r2SCAN meta-GGA run on disilicon carbide (I-4m2), neutral V_Si center (next to 2 C), 54-atom supercell finished: density of states N(E) averaged over approximately EF ± 0.4 eV = 0.104 states/eV per atom
N12-SX run on Cs2CdAsH (P21/m), (100) facet, 14.5 Å slab finished: E_vac − E_VBM = 2.22 eV
TASK run on Ba-Ag-Sn compound BaAgSn (P213), (001) facet, 14.5 Å slab finished: density of states N(E) averaged over approximately EF ± 0.2 eV = 0.483 states/eV per atom
GW (G0W0 from r²SCAN) run on ordered Mg0.5Hg0.5Se (P1), neutral V_Se center (site 2 of 4), 32-atom supercell finished: calculated widest band gap in the vicinity of the Fermi level = 2.065 eV, calculated HOMO-LUMO gap = 2.065 eV
r2SCAN meta-GGA run on CaY2Ru, (110) film, about 10 Å thick (on the ordered crystal's own axes) finished: calculated energy gap = 0.00 eV
r²SCAN+SOC run on IrAl2 (P-62m), (10-10) surface, 12.3 Å film finished: density of states N(E) averaged over approximately EF ± 0.2 eV = 0.325 states/eV per atom
r2SCAN meta-GGA run on Pt-Cu-Al compound Pt4Cu5Al (P-1), (001) facet, 11.5 Å slab finished: average nearest-neighbour interatomic distance = 2.480 angstrom, height difference between the highest and lowest nuclei in the film = 10.12 angstrom, shortest interatomic distance = 2.394 angstrom
HSE06 hybrid DFT run on RuAgO4 (ruthenium silver oxide) (C2/c), Co_Ru center, site fraction 1/4 finished: substitutional energy = 3.06 eV
r²SCAN+D3(BJ)+SOC run on Nb-Ru-Al compound Nb2Ru3Al (P4/mmm), (110) facet, 4.4 Å slab finished: surface energy per unit area = 2.61 J m⁻²
PBEsol+DMFT run on Zr-Nb-Fe compound ZrNbFe4 (F-43m) finished: max. long-lived d moment (PM state) = 0.668 μ_B, maximum short-time (τ = 0) d-shell moment = 1.927 μ_B, quasiparticle mass enhancement factor m*/mb = 1.808
r2SCAN meta-GGA run on Mn-Co compound MnCo3 (P-6m2), (11-20) facet, 4.9 Å slab finished: E_vac − EF = 4.27 eV
r2SCAN meta-GGA run on MoSi (P4/nmm), neutral Si vacancy, 32-atom cell finished: mean outward relaxation of the nearest neighbours around the defect = -0.028 angstrom, max. displacement of host atoms = 0.172 angstrom